r²SCAN gives an O atom (bonded to 1 In and 2 Ga; to 2 In and 2 Ga without the defect; 2.45 Å from the defect) at interstitial H (charge -1; as a hydroxyl; nearest metals Zn at 2.4 Å, Ga at 2.4 Å, Ga at 2.8 Å, Ga at 3.4 Å and Ga at 3.6 Å) in InGaZnO4 (amorphous, quench rate = 270 K/ps) (remark: such values missed their lab check; a learned potential made the glass; metals trap two of the electrons, and in HSE06 such forms are almost never as stable as charge +1; includes a lasting rearrangement of the glass) a quadrupole coupling C_Q of ¹⁷O of 3.83 MHz and a field-gradient asymmetry η of 0.44.